Calculated properties

Calculations on the Hf-Hf pair (Hf_Al–Hf_Al) in θ-Al2O3 (space group C2/m) (defect charge +1, electron spin 1/2, sites Al (CN 6, ⟨Al–O⟩ = 1.93 Å) and Al (CN 6, ⟨Al–O⟩ = 1.93 Å), point symmetry close to Cs) with r²SCAN on HSE06 geometries yield a net spin on all the Al atoms of 0.03 electrons, a net spin on all the Hf atoms of 0.69 electrons and a net spin on all the O atoms of 0.29 electrons.
With HSE06 hybrid DFT, we obtain for Ta on Al's site in wurtzite AlN (space group P63mc) (charge -1, spin 3/2, about Cs symmetry) (remark: sensitive to the k-mesh) a net spin on all the Al atoms of 0.61 electrons, a net spin on all the N atoms of 0.75 electrons and a net spin on all the Ta atoms of 1.65 electrons.